Computed values

hydroxyl-covered hexagonal La₂O₃(0001) bearing 10.0 OH groups per square nanometer, O atom (in CHO2; bonded to C, and to 2 La of the surface; accepting an H bond from O) of the adsorbed product of the step OH* + HCOOH → O2CH* + H2O, surface coverage 0.83 nm⁻² by HSE06 ΔSCF on r2SCAN+rVV10 geometries (remark: not checked against measurements; one of several forms of this termination; the surface is metastable, as it has a lower form; the product may have lower forms; a little less sure, as it converged slowly) → core-level O 1s binding-energy shift (relative to O bonded to C in gaseous HCOOH) -3.02 eV
hydroxylated monoclinic ZrO2(001), with 7.5 bridging OH per nm², O atom (in C7H12HfNO; bonded to H and Hf, and to Zr of the surface) of the adsorbed product of the step O-Hf(C5H5)(NMe2)2* + H2O → O-Hf(C5H5)(NMe2)(OH)* + HNMe2 (earlier: HfCp(NMe2)3 binds at O-H and loses NMe2 as HNMe2), coverage 0.93 per nm² by HSE06 ΔSCF on r2SCAN+rVV10 geometries (remark: not checked against measurements; the product may have lower forms) → core-level O 1s binding-energy shift (relative to O bonded to 2 H in gaseous H2O) -3.09 eV
amorphous Al2O3 on bixbyite In2O3(001), O atom (bonded to 1 Fe at 2.07 Å and 3 In at 2.16 to 2.20 Å; bonded to the added Fe; 5.1 Å into the bixbyite In2O3 from the interface) at Fe on In's site with added H (charge +1; spin moment 5 μB; 3.8 Å into the bixbyite In2O3 from the interface) in a stack by r2SCAN ΔSCF on HSE06 geometries (remark: atoms' shifts narrowly missed their lab check; one small model of the interface; the mean of any spin-split line) → core-level O 1s binding-energy shift (relative to the mean line inside the bixbyite In2O3 without the defect) 0.48 eV
Al₂O₃/GaN(0001), O atom (bonded to 3 Al at 1.74 to 1.83 Å; 3.4 Å from the defect's centre; 1.4 Å into the amorphous Al2O3 from the interface at the N face (000-1) of GaN) at an N dangling bond (backed by three Ga) with O in place of the N (charge 0; 1.2 Å into the GaN from the interface at the N face (000-1) of GaN) in a stack by PBEsol ΔSCF on HSE06 geometries (remark: atoms' shifts narrowly missed their lab check; one small model of the interface; the glass has partly ordered) → core-level O 1s binding-energy shift (relative to the same atom without the defect) -0.08 eV, initial-state part of the O 1s shift (relative to the same atom without the defect) -0.13 eV, final-state (screening) part of the O 1s shift (relative to the same atom without the defect) 0.05 eV
dehydrated a-SiO₂ (strained, exposed Si sites, 1.4 free OH nm⁻²), O atom (in CH3O; bonded to C, and to Si of the surface) of reacted SiPh(OMe)3 (split into C8H11O2Si (on O) and CH3O (on Si)), surface coverage 0.69 nm⁻² by PBEsol ΔSCF on r2SCAN+rVV10 geometries (remark: not checked against measurements; one small patch, and a learned potential made the glass; the surface is metastable, as it has a lower form; other products may be lower) → core-level O 1s binding-energy shift (relative to O bonded to C and Si in gaseous SiPh(OMe)3) -0.36 eV
indium gallium oxide (amorphous, 3 In per 1 Ga), O atom (of a hydroxyl; neighbours In at 2.15 Å (which has 5 O), In at 2.34 Å (6 O), In at 2.37 Å (6 O); H at 0.975 Å; 0.98 Å from the defect) at interstitial H (charge -1; as a hydroxyl; nearest metals In at 2.5 Å, In at 2.5 Å, In at 2.8 Å, In at 3.0 Å and In at 3.3 Å) by LAK ΔSCF on r2SCAN geometries (remark: a learned potential made the glass; it may ionize in a larger cell; metals trap two of the electrons, and in HSE06 such forms are almost never as stable as charge +1; includes a lasting rearrangement of the glass; without the cell's charged background, about 0.2 eV higher per unit of positive charge) → core-level O 1s binding-energy shift (relative to its element's mean in the defect-free film) 1.70 eV
amorphous Ga-Zn oxide (Ga:Zn = 1:1), hydroxyl's O at interstitial H (charge +1) by LAK ΔSCF on r2SCAN geometries (remark: a learned potential made the glass; without the cell's charged background, about 0.2 eV higher per unit of positive charge; some sites include a lasting rearrangement of the glass) → core-level O 1s binding-energy shift (relative to its element's mean in the defect-free film, mean over the 5 sites where it's bonded to 3 Zn) 1.73 eV
baddeleyite-type hafnium oxide, defect pair of Sn replacing Hf and a Li interstitial, charge +1, atom: O with 1 Li at 2.02 Å, 1 Sn at 2.15 Å and 3 Hf at 2.25 to 2.37 Å, 2.0 Å from the defect by PBEsol ΔSCF on r2SCAN geometries (remark: such values missed their lab check) → core-level O 1s binding-energy shift (relative to the same site in the perfect crystal) 0.36 eV, core-level O 1s binding-energy shift (relative to the mean over O's sites in the perfect crystal) 0.60 eV